DFT-r2SCAN predicts that Ba$_{2}$Rh$_{3}$InSn$_{4}$ (No. 115) has a ⟨q$_{Bader}$⟩(Ba) of 1.25 e, a ⟨q$_{Bader}$⟩(Rh) of -0.93 e, a ⟨q$_{Bader}$⟩(In) of 0.06 e and a ⟨q$_{Bader}$⟩(Sn) of 0.06 e.